Compound; Space group; Case; Functional; Remark; Result
IGZO; P2/m; nitrogen dopant on an oxygen site paired with antisite gallium on the zinc sublattice, Ga and Zn ordered in rows, charge 0, on the O site with 2 Ga at 1.89 to 1.90 Å and 2 Zn at 1.99 to 2.34 Å, atom: Ga with 4 O at 1.90 to 2.00 Å and 1 N at 2.00 Å, part of the defect; r2SCAN meta-GGA; -; "Bader charge of Ga (ground state) 1.90 e; change in the Bader charge of Ga (from the perfect crystal) -0.03 e"
adsorbed SiN on Al-terminated θ-CuAl2(001); -; -; rev-vdW-DF2; -; "shortest bond from adsorbate N to surface Al 1.88 Å; shortest bond from adsorbate N to surface Cu 2.15 Å; shortest bond from adsorbate Si to surface Al 2.47 Å; shortest bond from adsorbate Si to surface Cu 2.50 Å; N-Si bond length within the adsorbate 1.78 Å"
ordered Sc0.125Al0.875N; Cm; arsenic dopant on a scandium site, ordered phase of the alloy; r2SCAN meta-GGA; -; "Bader charge of the As atom (defect charge +2) 2.26 e; Bader charge of the As atom (defect charge 0) 1.31 e; Bader charge of the As atom (defect charge -2) 0.17 e"
reaction iPr-amd* → CH3CH(CH3)NC(CH2)NCH(CH3)CH3* + H* on Si-terminated NiSi2(111); -; iPr-amd: N,N'-diisopropylacetamidinate; rev-vdW-DF2; -; "C-H distance in the transition state (breaking bond) 1.48 Å; magnitude of the transition state's imaginary frequency (rigid slab) 907 cm-1; net Bader charge on the adsorbate in the transition state -1.53 e; zero-point correction to the forward barrier -0.22 eV"
diamond cubic Si; Fd-3m; Pt on Si's site next to interstitial O, charge -1, spin 1/2, about Cs symmetry, nucleus: Si with 4 Si at 2.36 to 2.37 Å, 5.92 Å from the atom with the most spin, mean of 2 alike; HSE06 hybrid DFT; "sensitive to the k-mesh; rough, as it's sensitive to the k-mesh; the isotropic part lacks core polarization"; "principal ²⁹Si hyperfine value (smallest in size) -29.5 MHz; principal ²⁹Si hyperfine value (middle in size) -30.3 MHz; principal ²⁹Si hyperfine value (largest in size) -42.2 MHz"
monoclinic (P21/c) Hf0.5Zr0.5O2 with Sm on 6.25% of the cation sites and compensating vacancies on 1.56% of the O sites; -; stress-free, one quasi-random Hf15Zr15Sm2O63 cell; HSE06 on r2SCAN+rVV10 geometries; "not checked against measurements; 4f levels left out"; computed band gap (counting any defect levels) 5.35 eV
monoclinic hafnia; -; nitrogen dopant on an oxygen site paired with a nitrogen dopant on an oxygen site, charge -1, spin 1/2, on the O site with 4 Hf at a mean 2.20 Å and the O site with 4 Hf at a mean 2.20 Å, about Ci symmetry, nucleus: O with 4 Hf at 2.14 to 2.26 Å, 2.78 Å from the atom with the most spin, mean of 2 alike; DD-PBE0 on HSE06 geometries; this charge is never the stable one; "isotropic ¹⁷O hyperfine coupling a -4.21 MHz; axial ¹⁷O hyperfine coupling b (A∥ = a + 2b) -2.73 MHz; net spin on the atom (in its Voronoi cell) 0.016 electrons"
polar orthorhombic (Pca21) HfO2 with Al on 12.5% of the cation sites, Ge on 6.25% of the cation sites and compensating vacancies on 3.12% of the O sites; -; stress-free, one quasi-random Hf26Al4Ge2O62 cell, single domain, axis 1 the long one and 3 along the polarization as counted from fluorite; HSE06 hybrid DFT; "not checked against measurements; the polar phase is strongly distorted"; "elastic constant C11 254 GPa; elastic constant C22 371 GPa; elastic constant C33 371 GPa; elastic constant C23 128 GPa; elastic constant C13 77 GPa; elastic constant C12 110 GPa"
P21/m AuAl(010) with 15.0 O atoms per nm², deposited at random and annealed; -; mean of 2 samples, 160 Å² surface cell, cell with β = 92°; PBEsol+SOC + Boltzmann transport; "the same calculation in r2SCAN missed its lab check on pure metals; a wider cell would probably scatter more"; "diffuseness 1 - p of electron scattering (share of drift momentum lost, 0 if specular) 0.680; added resistivity times thickness per surface of a thick film (averaged over current directions) 14.24 μΩ cm nm; added resistivity times thickness per surface of a thick film (current along [100]) 18.64 μΩ cm nm; added resistivity times thickness per surface of a thick film (current perpendicular to [100]) 9.85 μΩ cm nm"
gas-phase dissociative ionization e⁻ + ZnH(OtBu) → ZnH⁺ + OtBu + 2 e⁻; -; -; CCSD(T)//ωB97X-D3(BJ); not checked against measurements; thermochemical threshold energy at 0 K 11.92 eV
amorphous In-Ga-Zn-O (In:Ga:Zn = 1:1:2); -; O atom (bonded to 1 In and 2 Zn at 1.88 to 2.06 Å), pristine structure from quench run 3; HSE06 on r2SCAN geometries; "such values missed their lab check; a learned potential made the glass"; quadrupole coupling C_Q of ¹⁷O 4.16 MHz
wurtzite ZnO with Li on 4.17% of the cation sites and B on 4.17% of the cation sites; -; stress-free, one quasi-random Zn44Li2B2O48 cell, single domain; DFT (PBEsol); not checked against measurements; "elastic constant C11 198 GPa; elastic constant C12 117 GPa; elastic constant C13 103 GPa; elastic constant C33 214 GPa; elastic constant C44 38 GPa"
amorphous In-Zn-O with In:Zn = 1:5; -; Zn atom (bonded to 5 O at 1.97 to 2.40 Å), pristine structure from quench run 2; LAK on r2SCAN geometries; "such values missed their lab check; a learned potential made the glass"; quadrupole coupling C_Q of ⁶⁷Zn 9.5 MHz
CH2C* → CHC* + H* on Hf/N-terminated HfN(100); -; -; rev-vdW-DF2; "not checked against measurements; the program warned about an electronic state"; reaction energy (each species adsorbed separately) -0.29 eV
electron-induced dipolar dissociation of gaseous PbO2 into O⁻ and PbO⁺; -; -; PBE0-D3(BJ)//ωB97X-D3(BJ); not checked against measurements; thermochemical threshold energy at 0 K 9.25 eV
ruthenium aluminide; Pm-3m; nickel diffusion via vacancies, replacing aluminum, with an aluminum-site vacancy as its partner; PBEsol on r2SCAN geometries; "not checked against measurements; a lower, disordered structure isn't counted; the vacancy wasn't relaxed in its final electronic state"; solute-vacancy binding energy (positive if they attract) 0.18 eV
gaseous InMe3(thf)⁺; -; doublet, cation of: trimethyl(tetrahydrofuran)indium; ωB97X-D3(BJ); -; largest C-In-O angle 100 degrees
the gas-phase dissociation BBr3(NCMe) → BBr3 + MeCN; -; NCMe: acetonitrile; B2GP-PLYP-D3(BJ)//ωB97X-D3(BJ); not checked against measurements; bond dissociation energy at 0 K 0.48 eV
sinoite (disilicon dinitride oxide); -; antisite oxygen on the nitrogen sublattice, ground-state structure at each charge state q; DD-r2SCAN; not checked against measurements; "relaxation volume (charge +1, Fermi level at the valence band top) -5.1 Å³; relaxation volume (charge +1, Fermi level at the conduction band bottom) 5.1 Å³; slope of the formation energy with tensile biaxial strain in the (001) plane (charge +1, Fermi level at the valence band top) 76 meV/%; slope of the formation energy with tensile strain under uniaxial stress along [100] (charge +1, Fermi level at the valence band top) 33 meV/%"
gallium arsenide; F-43m; interstitial sodium atom at a (110)-oriented antiphase boundary, after in-plane rigid-body translation from the ideal configuration, in the +1 charge state; PBEsol on rescaled r2SCAN geometries (VASP); not checked against measurements; "segregation energy (on the lowest site in the fault, negative if bound) -0.010 eV; segregation energy (on the lowest site near the fault, negative if bound) -0.084 eV"
I atom transfer from adsorbed AlHI to the Al-terminated Al3Ta(110) surface, leaving AlH*; -; -; harmonic transition-state theory on r2SCAN+rVV10//rev-vdW-DF2; the same calculation in rev-vdW-DF2 missed its lab check on barriers; "log10 of the forward rate constant in s⁻¹ (200 °C) 7.1; log10 of the forward rate constant in s⁻¹ (300 °C) 8.1; log10 of the forward rate constant in s⁻¹ (400 °C) 8.7; log10 of the backward rate constant in s⁻¹ (300 °C, per site at unit coverages) 12.1"
gas-phase reaction ZnH(CF3) → ZnH + CF3; -; -; a collision-limit estimate on ωB97M(2)//PBE0-D3(BJ); not checked against measurements; "log10 of an upper bound on the high-pressure rate constant in s⁻¹ (200 °C) -16.6; log10 of an upper bound on the high-pressure rate constant in s⁻¹ (300 °C) -10.6; log10 of an upper bound on the high-pressure rate constant in s⁻¹ (400 °C) -6.5"
CHNH2* → NH2* + CH* on Ni/Si-terminated NiSi(111); -; -; r2SCAN+rVV10//rev-vdW-DF2; the same calculation in rev-vdW-DF2 missed its lab check; activation barrier from the adsorbed reactant 0.74 eV
the third transition state in the aqueous cleavage of the Si-Si bond of Si(OH)3-SiH2OH (a cluster model of silicon) by OH⁻; -; "3 further explicit waters, etchant at 1 mol/L, associative path; at this point: H transfer"; ωB97M-V/SMD//B3LYP-D4; -; "intrinsic atomic orbital charge on the central Si 1.91 e; intrinsic atomic orbital charge on the leaving Si 0.41 e"